Computed values

crystal; space group; system; theory; remark; result
ordered Hf0.5Zr0.5O2; Pc; (Ta_Hf + Al_Zr) complex, polar orthorhombic phase, Hf and Zr in alternate (001) planes, charge -2, atom: O with 1 Al at 1.92 Å, 1 Ta at 1.98 Å and 1 Zr at 2.21 Å, 1.9 Å from the defect; HSE06 ΔSCF on r²SCAN geometries; such values missed their lab check; "core-level O 1s binding-energy shift (relative to the same site in the perfect crystal) -0.14 eV; core-level O 1s binding-energy shift (relative to the mean over O's sites in the perfect crystal) -0.38 eV"
Ge(111), with one H on each top Ge atom; -; etch step (*Ge)3Ge(OH) + H2O(g) + H2O(g) → (*Ge)2Ge(OH)2 + *GeH + H2O(g) (H2O breaking the Ge-Ge back bond, with a second H2O as the proton's relay), 1.25 nm² cell; HSE06-D3(BJ)//r²SCAN+rVV10; not checked against measurements; "co-adsorption energy of both molecules before reaction (negative if bound) -0.87 eV; reaction energy (from the separated reactants to the separated products) 0.85 eV; reaction energy (from the separated reactants to the separated products, at the best site found) 0.77 eV; reaction energy (from the separated reactants to the adsorbed products, before desorption) 0.53 eV; desorption energy of the gaseous product 0.32 eV"
MgAl2O4; Fd-3m; spinel structure, in shear on (111) along [1-10], other stresses relaxed; r2SCAN; "not checked against measurements; approximate; only a few wavevectors were tested"; "true stress at the first instability (by a soft phonon) 13.9 GPa; engineering shear strain at the first instability 27.8 %"
Sn(NMe2)4 adsorbed on α-cristobalite SiO2(101) with 4.9 F per nm²; -; adsorbed as the whole molecule, 0.61 per square nanometre; ωB97M-V//r²SCAN+rVV10; not checked against measurements; adsorption energy (negative if bound) -0.91 eV
ZrF4(-111) in the β phase; -; ligand transfer F* + SOCl2 → Cl* + SOFCl, which hands Cl to a top Zr atom (originally bonded to 6 F), in-plane supercell area: 1.80 nm2; r²SCAN+rVV10; "not checked against measurements; includes a rearrangement after desorption"; desorption energy of the gaseous product -0.26 eV
MgZnSe2; P-4m2; Mn on Mg's site, an ordered alloy, in the growth that favours it most, with chemical potentials relative to the elements of -1.79 eV for Mn and -2.75 eV for Mg; r²SCAN+rVV10 with HSE06 band edges; not checked against measurements; "formation energy with Fermi level at valence band top (charge +1) -0.31 eV; formation energy with Fermi level at valence band top (charge 0) 0.02 eV; formation energy with Fermi level in mid gap 0.02 eV"
Mo; Im-3m; cleavage through a sheet of interstitial He in the (100) plane, 2.52 He per nm² or 1 per 4 primitive cells of the plane, neutral cell, cut between atomic planes 1.58 Å apart, with He on the relaxed surface after cleaving; r2SCAN; r2SCAN probably overstates the clean faces' magnetism; work function (of the face with He) 3.97 eV
Ag; Fm-3m; tin on a silver site at a coherent twin boundary (CTB) on (111); PBEsol on rescaled r²SCAN geometries (VASP); not checked against measurements; segregation energy (on the site nearest the fault plane, negative if bound) -0.037 eV
interstitial O near the interfaces of the Si(110)/SiO2/HfO2 stack; -; in amorphous SiO2, 1.1 Å from interface 1 (SiO2 on the top Si(110) surface), bonded to 2 Si for q = 0 and 2 Si for q = -2; r2SCAN; "one site in one model; shallow levels aren't counted; the defect moves or rebonds away from this site"; stable charge across the gap of Si 0.00 e
amorphous In-Zn mixed oxide with a molar In-to-Zn ratio of 1:1; -; "O atom (bonded to 1 In and 3 Zn; 3.37 Å from the defect) at an O vacancy with one H 4.1 Å away (charge -1; as H on metal; the missing O was bonded to 2 In and 2 Zn; the metals nearest to the vacant site are Zn at 1.6 Å, In at 1.8 Å, In at 2.5 Å, In at 3.1 Å and Zn at 3.3 Å)"; r2SCAN; "such values missed their lab check; a learned potential made the glass; metals trap two of the electrons, and in HSE06 such forms are almost never as stable as charge +1"; "quadrupole coupling C_Q of ¹⁷O 3.19 MHz; field-gradient asymmetry η 0.87"
reaction Ni(iPr-amd)2* → Ni(iPr-amd)* + iPr-amd* on Ni/Si-terminated NiSi(111) precovered with 0.6 iPr-amd per nm²; -; 1.54 nm² cell, iPr-amd: N,N'-diisopropylacetamidinate; RPBE//rev-vdW-DF2; "the surface itself rearranges; the layer rearranges into a higher form than its reference, and a lower one may exist; DFT didn't follow the whole path"; energy of the transition state relative to the gas-phase reactant 2.83 eV
Si vacancy near the interface of an Al2O3 layer on 4H-SiC(0001); -; 4.0 Å into the 4H-SiC from interface 2, the C face, (000-1), of 4H-SiC against Al2O3, at a site bonded to 4 C, Fermi level at the VBM of 4H-SiC, against Si; r2SCAN; "one site in one model; the defect moves or rebonds away from this site; includes a wider rearrangement of the stack; involves a charge that breaks a bond of the interface's own; not checked against measurements"; formation energy (charge 0) 6.47 eV
amorphous phase of In-Ga-Zn-O with 10:1:1 cation stoichiometry; -; "In atom (bonded to 6 O; 3.85 Å from the defect) (the lower in shift of 2 such) at an O vacancy (charge +2; the missing O was bonded to 2 In and 1 Zn; nearest metals Zn at 1.7 Å, In at 2.5 Å, In at 2.6 Å, In at 3.4 Å and In at 3.5 Å)"; r2SCAN; "not checked against measurements; a learned potential made the glass; without the cell's charged background, about 0.2 eV higher per unit of positive charge; with the core hole its sign may differ"; "initial-state In 1s binding-energy shift (relative to its element's mean in the defect-free film) -0.18 eV; initial-state In 1s binding-energy shift (relative to the same atom without the defect) 0.26 eV"
SiGe (F-43m) with Mg on 3.12% of the Ge sites (7.3×10²⁰ cm⁻³); -; ordered alloy, periodic array of neutral dopants, at the undoped r2SCAN lattice, no spin-orbit coupling; TASK on r²SCAN geometries; "not checked against measurements; its carriers are neither clearly free nor bound; the valence band edge is ill-defined"; "shift on doping of the lowest level into which the valence band edge splits (minority spin) -0.550 eV; spectral weight of the lowest level into which the valence band edge splits (minority spin) 29 %; shift on doping of the second-lowest level into which the valence band edge splits (minority spin) 0.393 eV; spectral weight of the second-lowest level into which the valence band edge splits (minority spin) 68 %"
Mo3 Si1; Pm-3n; Pd diffusing by the vacancy mechanism, substitutional on the Mo site, paired with a Mo vacancy, chemical potentials limited by the elemental phases or spontaneous vacancy formation, competing compounds neglected; RPBE on r²SCAN geometries; "the same calculation in r2SCAN missed its lab check; an upper bound; diffusion in real samples may be far faster"; "activation energy of diffusion with equilibrium vacancies (Mo-rich) 3.78 eV; activation energy of diffusion with equilibrium vacancies (Si-rich) 3.37 eV"
the aqueous cleavage of the Ge-Ge bond of Ge(OGeH3)3-GeH3 (a cluster model of germanium under its native oxide) by HF; -; 3 further explicit waters, etchant at 1 mol/L, associative path; ωB97M-V/SMD//B3LYP-D4; "this method missed its lab check; the change with temperature is unreliable; ωB97M-V's barriers for Ge and SiGe are far above those from measured etch rates"; "Gibbs energy barrier at 80 °C (largest rise from the reactants or any minimum reached first) 167.6 kJ/mol; log10 of the Eyring rate per bond in s⁻¹ (80 °C, 1 mol/L of etchant) -11.9"
C on Ga's site with added H near the interface of Al2O3 on GaN(0001); -; depth 5.9 Å in the GaN, Ga-polar (0001) face against Al2O3, interface 1; HISS; "one site in one model; the passivant doesn't stay bonded at the defect; not checked against measurements"; passivation reaction energy (negative if exothermic) exchanging atoms with H2 molecules (Fermi level at mid-gap of GaN) -0.97 eV
4H-SiC; -; Ru_i center, spin-polarized, total moment 1 μB at charge state +1 and 0 μB at charge state 0, not the lowest-energy structure but a metastable one at charge state +1; HSE06; one charge is never the lowest (negative U); "mass-weighted displacement ΔQ between the charge states (+1/0) 1.11 amu^½ Å; largest displacement of an atom between the charge states (+1/0) 0.08 Å"
Sn-doped AlSb (F-43m, 5.4×10²⁰ cm⁻³, 3.12% of Al sites substituted); -; periodic dopant array, charge state q = 0, cell fixed to the undoped r2SCAN+rVV10 lattice, no SOC; TASK on r²SCAN geometries; not checked against measurements; "share of the conduction band edge on Sn 4.5 %; spin splitting of the conduction band edge (minority minus majority) 0.032 eV"
breaking of the Si–C bond in Si(OH)2F-CH2SiH3 (model cluster for SiC or SiCO) by aqueous H3PO4; -; with 3 extra explicit water molecules and 1 M etchant, via an associative route; PBE0-D3(BJ)/SMD//B3LYP-D4; "this method missed its lab check; the change with temperature is unreliable"; "log10 of the Eyring rate per bond in s⁻¹ (80 °C, 1 mol/L of etchant) -11.2; log10 of the Eyring rate per bond in s⁻¹ (160 °C, 1 mol/L of etchant) -8.9"
Pca2₁ ZrO2 with 6.25% La on cation sites and 3.12% Cl on anion sites; -; 0 GPa, one Zr30La2O62Cl2 quasirandom supercell, spatially uniform +P to −P switching, tetragonal pathway; r²SCAN+rVV10; -; "volume per cation site (at the transition state) 35.49 Å³; calculated band gap (at the transition state) 4.19 eV"
monoclinic HfO2; -; (Si_Hf + Al_Hf) complex, charge 0, spin 1/2, about C1 symmetry, nucleus: Hf with 7 O at 2.03 to 2.32 Å, 2.14 Å from the atom with the most spin; HSE06; "a lower, rearranged state exists; the isotropic part lacks core polarization"; "principal ¹⁷⁷Hf hyperfine value (smallest in size) -13.2 MHz; principal ¹⁷⁷Hf hyperfine value (middle in size) -13.4 MHz; principal ¹⁷⁷Hf hyperfine value (largest in size) -14.4 MHz"
the reaction RuF5* → RuF4* + F* on Ru/Si-terminated CsCl-type RuSi(110) precovered with 10.3 F per nm²; -; 0.97 nm² cell; r²SCAN+rVV10//rev-vdW-DF2; "the same calculation in rev-vdW-DF2 missed its lab check on clean surfaces' barriers; the surface itself rearranges; the layer rearranges into a lower form than its reference; an adsorbed state may be short-lived; the layer has a lower arrangement that the search missed; counts from the reactant's rearranged layer; the top may be too high, as its layer is in a higher form than the reactant's; the search may have missed a lower arrangement of the layer; may include a further rebuilding of the surface; the layer is metastable; no saddle was found on the path"; energy of the proposed path's top above the adsorbed reactant 0.36 eV
formation of 2 NH2* from N2H4* on Ir(111) with acac preadsorbed at an areal density of 3.1 nm⁻²; -; 1.61 nm² cell, acac: acetylacetonate; rev-vdW-DF2; "this method missed its lab check on clean surfaces' barriers; the layer rearranges into a lower form than its reference; the layer has a lower arrangement that the search missed; the search may have missed a lower arrangement of the layer"; reverse activation barrier from the separately adsorbed products 0.35 eV